With r²SCAN, we obtain for Mn substituting for Pt in PtN2 in Pa-3 (25% Mn) a calculated gap between filled and empty levels of 0.126 eV. With optPBE-vdW, we obtain for Ni8N(111) in Fm-3m (8.2 Å film) a work function of 5.38 eV. Calculations on nitrogen at the oxygen position (6-fold site) in tetragonal TiSrO3 (16.7% N) with LDA yield a net spin moment of the cell of 0.932 μB and a largest spin moment on one atom of 0.456 μB. Calculations on Ge3SSeTe(010) in Cm (4.0 Å film) with PBEsol yield a surface energy of 0.27 J/m². Calculations on MoNaKO2F4(100) in P4/nmm (6.0 Å film) with PBEsol+DMFT yield a largest lasting moment of a d shell in the paramagnet of 0.000 μB and a largest instantaneous moment of a d shell of 1.468 μB. Calculations on Ga2PdLaSi in Imm2 with PET-MAD-S 1.6 (machine-learned potential) (remark: without LO-TO splitting) yield a highest zone-center phonon of 305 cm⁻¹. Calculations on VTiTa3C5 in I4mm with PET-OMAD-S (machine-learned potential) yield a shear modulus (Hill average) of 170.2 GPa, a Young's modulus (Hill average) of 426.7 GPa, an elastic constant C11 of 516.3 GPa, an elastic constant C12 of 239.2 GPa, an elastic constant C13 of 119.4 GPa and an elastic constant C33 of 609.8 GPa. With r²SCAN+D4, we obtain for a neutral rubidium-on-cesium antisite in ordered Cs0.5Rb0.5LaO2 in P-6m2 (32-atom cell) a calculated widest gap near the Fermi level of 3.546 eV and a calculated gap between filled and empty levels of 3.546 eV. Calculations on ordered TiRhAs0.5P0.5 in P-4m2 with PET-OMAD-S (machine-learned potential) yield a bulk modulus of 164 GPa. Calculations on the (100) surface of GdCu2Si2 in I4/mmm (4.0 Å film) with PBEsol yield a calculated band gap of 0.00 eV. Calculations on antimony at the boron position in wurtzite BP (1 in 36) with HSE06 (remark: doubtful: it includes the strain energy of another functional's geometry) yield a substitution energy of 7.40 eV. Calculations on carbon at the nitrogen position in ordered Ca2NCl0.5I0.5 in R-3m (1 in 8) with r²SCAN yield a lattice constant a of 3.744 Å, a lattice constant c of 41.65 Å, a mean distance from the doped site to its 6 nearest neighbours of 2.538 Å and a change in volume per atom of 1.112 %. Calculations on Al2EuGe2 in P-3m1 with PBEsol yield a density of states within about 0.2 eV of the Fermi level of 1.005 states/eV per atom, a spin polarisation near the Fermi level of 86.20 % and a largest spin moment on one atom of 6.731 μB. With PBEsol, we obtain for a film with its surfaces parallel to the (110) planes of Rh4Cr (about 13 Å thick ({210} on the underlying cubic axes)) a lattice constant a of 3.757 Å, a lattice constant b of 8.372 Å, a mean distance to the nearest neighbour of 2.567 Å and a height between the outermost atoms of 11.43 Å. With rev-vdW-DF2, we obtain for H2HgNBr in Pmma a bulk modulus of 31 GPa. Calculations on the (10-10) surface of Hf6NiSe2 in P-62m (6.3 Å film) with r²SCAN yield a density of states within about 0.2 eV of the Fermi level of 1.118 states/eV per atom. Calculations on the neutral ruthenium vacancy (next to 9 Al, 1 Ni and 4 Ru) in Al6AgNiRu2 in Amm2 (30-atom cell, from the pure elements) with r²SCAN+rVV10 yield a formation energy of 2.29 eV. With PBEsol+D3, we obtain for a free-standing 2D crystal of SnZnO3 in R3m (1 layer) a formation energy of -1.37 eV per atom. With HISS, we obtain for Cu2Ag7(10-11) in R-3 (8.3 Å film) a work function of 3.96 eV. Calculations on arsenic at the oxygen position in pyrite-type IrO2 (1 in 16) with HSE12s yield a density of states within about 0.4 eV of the Fermi level of 0.404 states/eV per atom. With PBEsol, we obtain for FeMnYSi2(100) in I-4m2 (7.7 Å film) a work function of 4.22 eV. With BEEF-vdW, we obtain for iron at the tantalum position (next to 5 Se and 1 Te) in ordered TaWSe3.5Te0.5 in Pm (1 in 4) (remark: doubtful) a net spin moment of the cell of 0.691 μB. With r²SCAN+rVV10+SOC, we obtain for the (110) surface of TiPd2In in Fm-3m (9.0 Å film) a density of states within about 0.2 eV of the Fermi level of 0.857 states/eV per atom. With LDA, we obtain for a neutral tin-on-gallium antisite in SnGa2In2O8 in C2/m (39-atom cell, from the pure elements) (remark: doubtful: it includes the strain energy of another functional's geometry) a formation energy of 1.00 eV. Calculations on the (111) surface of Rh3Ga in Pm-3m (6.6 Å film) with r²SCAN yield a surface energy of 1.61 J/m². Calculations on the neutral barium vacancy in In6ZnBa in P4/mmm (32-atom cell) with r²SCAN+rVV10 yield a density of states within about 0.4 eV of the Fermi level of 0.295 states/eV per atom. Calculations on Ni3PtCo2 in R-3m with r²SCAN yield a magnetic moment of 1.10 μB per atom. Calculations on CoLaGeN(100) in P4/nmm (9.6 Å film) with r²SCAN yield a surface energy of 1.61 J/m². With r²SCAN+rVV10, we obtain for ScLuO2(11-20) in R-3m (8.6 Å film) a calculated band gap of 0.00 eV. Calculations on a film with its surfaces parallel to the (101) planes of Fe8N (about 8 Å thick, with Al for the outermost Fe) with HSE06 (remark: doubtful) yield a work function of 4.34 eV. Calculations on neutral interstitial arsenic in ordered In0.5Ga0.5As0.375Sb0.625 in Pmm2 (32-atom cell, from the pure elements) with r²SCAN yield a formation energy of 2.35 eV. With vdW-DF3-opt1, we obtain for tantalum at the titanium position in ordered Hf0.5Ti0.5Ge2 in C2/m (1 in 6) a density of states within about 0.4 eV of the Fermi level of 0.568 states/eV per atom.